DFT-r2SCAN gives orthorhombic HfSnO4 [Pmma, orthorhombic] a volume of 20.3 Å³/atom.
DFT-r2SCAN gives rhombohedral Pb2SeTe [R-3m, rhombohedral] ((0001)-plane biaxial strain: -1%) a volume of 31.8 Å³/atom.
MACE-MPA-0 (machine-learned potential) gives 2H-AuAlO2 [P63/mmc] a volume of 11.5 Å³/atom.
DFT-PBEsol gives orthorhombic TaNbMoSi6 [P2221, orthorhombic] (P2221-ordered, unlike-pair fraction 0%) a volume of 14.0 Å³/atom.
PET-MAD-S 1.6 (machine-learned potential) predicts that monoclinic ScBAs2 [Cm, monoclinic] ((001)-plane biaxial strain: -3%) has a volume of 16.9 Å³/atom.
CHGNet 0.3.0 (machine-learned potential) predicts that monoclinic Hf4CN3 [C2/m, monoclinic] ((001)-plane biaxial strain: -1.5%) has a volume of 11.8 Å³/atom.
DFT-PBEsol predicts that zinc-blende AlP ((110)-plane biaxial strain: +0.5%) has a volume of 20.6 Å³/atom.
rev-vdW-DF2 predicts that orthorhombic NbW2MoSe8 [Pmm2, orthorhombic] ([001] axis strained uniaxially by +2%) has a volume of 21.1 Å³/atom.